Formula & Case & Method & Remark & Molecular adsorption energy (negative if bound) [eV] \\
\hline
methylated amorphous SiO2 as a model for SiOCH, with 2.8 Si–CH3 nm⁻² and 1.4 OH nm⁻² & PCl3 adsorbed, surface cell area 1.45 nm² & ωB97M-V//r²SCAN+rVV10 & not checked against measurements; one patch of a glass that a learned potential made; the slab may have a lower form & -0.58 \\